First-principles data

formula  case  theory  remark  result
amorphous SiO2 with one OH group per six Si atoms (Si36O75H6 model)  reaction Si-OH + NH3 → Si-NH2 + H2O of one molecule with one Si-OH bond, at one 1.61 Å bond in a linkage with Si–O–H angle 125°, chosen for a low saddle-point energy, nearest neighbours 4 O for the attacked Si and 1 H plus 1 Si for the leaving O  transition-state theory on r²SCAN+rVV10  not checked against measurements; the glass is a bond-switching model; other bonds change too; includes the molecule's move from another atom, where it may react more easily; rough, as the saddle's unstable mode wasn't resolved; no tunnelling or back reaction  log10 of the prefactor in s⁻¹ (including the zero-point term, 25 °C) 12.8; log10 of the rate constant in s⁻¹ (once the molecule is beside the bond, 400 °C) 3.6; log10 of the prefactor in s⁻¹ (including the zero-point term, 400 °C) 12.7; log10 of the rate constant in s⁻¹ (once the molecule is beside the bond, 900 °C) 7.4; log10 of the prefactor in s⁻¹ (including the zero-point term, 900 °C) 12.7
glassy Ta3N5  reaction Ta-N + H2O → Ta-OH + H-N of one molecule with one Ta-N bond, for one 2.06 Å Ta–N bond chosen for its low-energy transition state, attacked Ta coordinated by 6 N, leaving N by 3 Ta, Ta–N–Ta angles 103° and 119° to that bond  transition-state theory on r²SCAN+rVV10  not checked against measurements; a learned potential made the glass; other bonds change too; includes the molecule's move from another atom, where it may react more easily; the attacked bond doesn't fully break; no tunnelling or back reaction  log10 of the prefactor in s⁻¹ (including the zero-point term, 25 °C) 14.8; log10 of the prefactor in s⁻¹ (including the zero-point term, 400 °C) 13.9; log10 of the prefactor in s⁻¹ (including the zero-point term, 900 °C) 13.7
hydrogenated a-SiC containing 42 atom % H (Si40C44H60 supercell)  reaction Si-H + H2O → Si-OH + H2 of one molecule with one Si-H bond, for a single 1.48 Å bond judged typical, the attacked silicon binding hydrogen at 1.48 Å and three carbon atoms at 1.92, 1.93 and 2.03 Å, the leaving hydrogen binding 1 Si  transition-state theory on r²SCAN+rVV10  not checked against measurements; the glass is a bond-switching model; no tunnelling or back reaction  log10 of the prefactor in s⁻¹ (including the zero-point term, 25 °C) 14.0; log10 of the rate constant in s⁻¹ (once the molecule is beside the bond, 400 °C) -2.6; log10 of the rate per bond in s⁻¹ (in equilibrium with the gas at 1 bar, 400 °C) -8.6; log10 of the prefactor in s⁻¹ (including the zero-point term, 400 °C) 12.9; log10 of the rate constant in s⁻¹ (once the molecule is beside the bond, 900 °C) 3.6; log10 of the rate per bond in s⁻¹ (in equilibrium with the gas at 1 bar, 900 °C) -2.6
borophosphosilicate glass with three B and two P to 14 Si (modelled as Si28B6P4O75)  reaction B-O + H2 → B-H + H-O of one molecule with one B-O bond, at one 1.35 Å bond picked as typical, with the attacked B bonded to 3 O, and the leaving O to 1 B and 1 Si at an angle of 149° to the bond  transition-state theory on r²SCAN+rVV10  not checked against measurements; the glass is a bond-switching model; the attacked bond doesn't fully break; no tunnelling or back reaction  log10 of the prefactor in s⁻¹ (including the zero-point term, 900 °C) 10.8
hydrogenated amorphous silicon carbonitride (a-SiCN:H, 39 at.% H, Si36N22C28H54 cell)  reaction Si-CH3 + HF → Si-F + CH4 of one molecule with one Si-CH3 bond, one site picked for a low-lying TS, d(Si–C) = 1.86 Å, attacked Si bound to 2 N + 2 C, leaving C to 3 H + 1 Si, ∠Si–C–X = 110°, 111°, 112°  transition-state theory on r²SCAN+rVV10  not checked against measurements; the glass is a bond-switching model; no tunnelling or back reaction  log10 of the prefactor in s⁻¹ (including the zero-point term, 25 °C) 13.3; log10 of the rate constant in s⁻¹ (once the molecule is beside the bond, 400 °C) 2.2; log10 of the rate per bond in s⁻¹ (in equilibrium with the gas at 1 bar, 400 °C) -2.4; log10 of the prefactor in s⁻¹ (including the zero-point term, 400 °C) 12.7; log10 of the rate constant in s⁻¹ (once the molecule is beside the bond, 900 °C) 6.4; log10 of the rate per bond in s⁻¹ (in equilibrium with the gas at 1 bar, 900 °C) 1.1
amorphous carbon-doped silicon oxide (SiCOH) with a methyl/Si molar ratio of one third (represented by Si30C10O55H30)  reaction Si-CH3 + HF → Si-F + CH4 of one molecule with one Si-CH3 bond, one typical bond, r = 1.83 Å, θ(Si–C–X) = 110°/111°/112°, nearest neighbors of attacked Si: 3 O and 1 C, of leaving C: 3 H and 1 Si  transition-state theory on r²SCAN+rVV10  not checked against measurements; the glass is a bond-switching model; no tunnelling or back reaction  log10 of the prefactor in s⁻¹ (including the zero-point term, 900 °C) 12.2
organosilicate glass (SiCOH) with two methyl groups to three Si (modelled as Si27C18O45H54)  reaction Si-CH3 + H2S → Si-SH + CH4 of one molecule with one Si-CH3 bond, at one 1.84 Å bond picked for a low transition state, with the attacked Si bonded to 3 O and 1 C, and the leaving C to 3 H and 1 Si at angles of 109°, 112° and 112° to the bond  transition-state theory on r²SCAN+rVV10  not checked against measurements; the glass is a bond-switching model; no tunnelling or back reaction  log10 of the prefactor in s⁻¹ (including the zero-point term, 25 °C) 12.6; log10 of the rate constant in s⁻¹ (once the molecule is beside the bond, 400 °C) -5.0; log10 of the rate per bond in s⁻¹ (in equilibrium with the gas at 1 bar, 400 °C) -10.3; log10 of the prefactor in s⁻¹ (including the zero-point term, 400 °C) 12.0; log10 of the rate constant in s⁻¹ (once the molecule is beside the bond, 900 °C) 2.1; log10 of the rate per bond in s⁻¹ (in equilibrium with the gas at 1 bar, 900 °C) -3.5
Si32C16O48H32 model of organosilicate glass (SiCOH) in which one bridge in four is CH2  reaction Si-O + HBr → Si-Br + H-O of one molecule with one Si-O bond, attack at the Si of one SiO4 unit, 1.62 Å bond taken as typical, leaving O shared by 2 Si with a bridging angle of 136°  transition-state theory on r²SCAN+rVV10  not checked against measurements; the glass is a bond-switching model; the attacked bond doesn't fully break; no tunnelling or back reaction  log10 of the prefactor in s⁻¹ (including the zero-point term, 900 °C) 12.4